Computed values

HSE gives CrMo₂Co₆Zn₃ in Cmmm a mean atomic volume of 11.6 A^3/atom.

GGA-PBEsol predicts that Ga₇P₂As₂Sb₃ in R3m has a mean atomic volume of 24.4 A^3/atom.